FeBe12 (space group I4/mmm)
functional: r²SCAN
largest atomic moment: 2.20 μB
magnetisation: 0.00 T
size of the spin polarisation at Fermi level: 0.00 %
lead of parallel spins over the best other order: -82 meV per magnetic atom

Sc₄C₂As (space group Cmcm)
functional: GGA-PBEsol
remark: the magnetic order is undecided
largest atomic moment: 0.13 μB
magnetisation: 0.08 T
size of the spin polarisation at Fermi level: 9 %

A15 Zr3Sn (space group Pm-3n)
functional: r²SCAN
largest atomic moment: 0.17 μB
magnetisation: 0.13 T
size of the spin polarisation at Fermi level: 17 %
lead of parallel spins over the best other order: 7 meV per magnetic atom

Ti₄SiN₂ (space group P6₃/mmc)
functional: r²SCAN
remark: the magnetic order is undecided
largest atomic moment: 0.23 μB
magnetisation: 0.12 T
size of the spin polarisation at Fermi level: 16 %
lead of parallel spins over the best other order: 1 meV per magnetic atom

lithium lanthanum manganese oxide (LiLa₃MnO₇) (space group P2₁/m)
functional: r2SCAN+U
largest atomic moment: 2.50 μB
magnetisation: 0.00 T
lead of parallel spins over the best other order: -5 meV per magnetic atom

silver hafnium zirconium oxide (AgHf₁₄ZrO₃₂) (space group P1)
functional: r²SCAN
remark: the magnetic order is undecided
largest atomic moment: 0.37 μB
magnetisation: 0.02 T
lead of parallel spins over the best other order: 0.0 meV per magnetic atom

scandium telluride (Sc₅Te₄) (space group I4/m)
functional: r²SCAN
remark: the magnetic order is undecided
largest atomic moment: 0.63 μB
magnetisation: 0.20 T
size of the spin polarisation at Fermi level: 31 %
lead of parallel spins over the best other order: 2 meV per magnetic atom

aluminum zirconium nitride (AlZr₃N₂) (space group P6₃/mmc)
functional: r2SCAN+rVV10
remark: the magnetic order is undecided
largest atomic moment: 0.08 μB
magnetisation: 0.06 T
size of the spin polarisation at Fermi level: 53 %
lead of parallel spins over the best other order: 3 meV per magnetic atom

titanium ruthenium arsenide (TiRuAs) (space group Ima2)
functional: r²SCAN
remark: the magnetic order is undecided
largest atomic moment: 0.49 μB
magnetisation: 0.08 T
size of the spin polarisation at Fermi level: 0.00 %
lead of parallel spins over the best other order: 0.0 meV per magnetic atom

cadmium manganese oxide (Cd₂Mn₃O₈) (space group C2/m)
functional: r2SCAN+U
remark: the magnetic order is undecided
largest atomic moment: 2.67 μB
magnetisation: 0.72 T
lead of parallel spins over the best other order: 0.0 meV per magnetic atom

manganese vanadium oxide (MnV₂O₅) (space group Cmcm)
functional: HSE06
largest atomic moment: 4.03 μB
magnetisation: 0.00 T
lead of parallel spins over the best other order: -19 meV per magnetic atom

YBi3Ru4O14 (space group R-3m)
functional: r²SCAN
remark: the magnetic order is undecided
largest atomic moment: 1.07 μB
magnetisation: 0.01 T
size of the spin polarisation at Fermi level: 19 %

copper nickel rhodium oxide (CuNi₈Rh₁₅O₃₂) (space group Cm)
functional: r2SCAN+U
remark: the magnetic order is undecided
largest atomic moment: 1.64 μB
magnetisation: 0.04 T
lead of parallel spins over the best other order: -8 meV per magnetic atom

ScMg₃ intermetallic (space group Pm3̄m)
functional: r²SCAN
largest atomic moment: 0.55 μB
magnetisation: 0.00 T
size of the spin polarisation at Fermi level: 0.00 %
lead of parallel spins over the best other order: -14 meV per magnetic atom

titanium oxide (Ti₈O₁₃) (space group R3̄)
functional: r2SCAN+U+rVV10
largest atomic moment: 0.62 μB
magnetisation: 0.00 T
lead of parallel spins over the best other order: -8 meV per magnetic atom

lead manganese sulfide (Pb₁₅MnS₄₈) (space group P1)
functional: r2SCAN+rVV10
largest atomic moment: 3.49 μB
magnetisation: 0.00 T
lead of parallel spins over the best other order: -4 meV per magnetic atom

mercury indium chromium selenide (Hg₇In₃₂CrSe₂₄) (space group P1)
functional: r2SCAN+rVV10
remark: the magnetic order is undecided
largest atomic moment: 3.51 μB
magnetisation: 0.02 T
size of the spin polarisation at Fermi level: 12 %
lead of parallel spins over the best other order: 0.0 meV per magnetic atom

CuMg3O4 (space group Pm-3m)
functional: HSE06
largest atomic moment: 0.75 μB
magnetisation: 0.00 T
lead of parallel spins over the best other order: -90 meV per magnetic atom

CoCu₂TeO₆ (space group I2₁2₁2₁)
functional: r2SCAN+U
largest atomic moment: 2.59 μB
magnetisation: 0.00 T
lead of parallel spins over the best other order: -9 meV per magnetic atom

Ca₃MgFe₂C₆O₁₈ (space group P1̄)
functional: r2SCAN+U
largest atomic moment: 3.49 μB
magnetisation: 0.00 T
lead of parallel spins over the best other order: -2 meV per magnetic atom

Y₃Tl intermetallic (space group P6₃/mmc)
functional: r²SCAN
largest atomic moment: 0.41 μB
magnetisation: 0.19 T
size of the spin polarisation at Fermi level: 80 %
lead of parallel spins over the best other order: 14 meV per magnetic atom

titanium zinc nitride (Ti₄ZnN₂) (space group R3̄m)
functional: r²SCAN
remark: the magnetic order is undecided
largest atomic moment: 0.11 μB
magnetisation: 0.07 T
size of the spin polarisation at Fermi level: 15 %
lead of parallel spins over the best other order: 1 meV per magnetic atom

Co₃Ge₅Si (space group C2/m)
functional: r²SCAN
remark: the magnetic order is undecided
largest atomic moment: 0.52 μB
magnetisation: 0.08 T
size of the spin polarisation at Fermi level: 8 %
lead of parallel spins over the best other order: 3 meV per magnetic atom

strontium hafnium molybdenum oxide (Sr₂₄Hf₃MoO₃₂) (space group P4/mmm)
functional: r²SCAN
remark: the magnetic order is undecided
largest atomic moment: 1.09 μB
magnetisation: 0.02 T
lead of parallel spins over the best other order: 0.0 meV per magnetic atom